According to HSE06 on r2SCAN+rVV10 geometries, an unsupported (110) nanosheet comprising 6 cationic layers of orthorhombic Pca21-ZrO₂ (polar axis c, bare) (remark: not checked against measurements; the k-mesh can miss a band edge) has a bulk-referenced electron affinity (average of the two surfaces) of 1.29 eV.

According to one-shot HSE06 on r2SCAN+rVV10 orbitals and geometries, a freestanding HfO₂ membrane with (101) faces and 5 cation layers, derived from the tetragonal P42/nmc polymorph (indexed on a 3.6 × 3.6 × 5.2 Å cell, at +1.5% biaxial strain, bare) (remark: not checked against measurements; it may have no barrier to the lower form; only metastable; the k-mesh can miss a band edge) has a bulk-referenced electron affinity (average of the two surfaces) of 2.08 eV.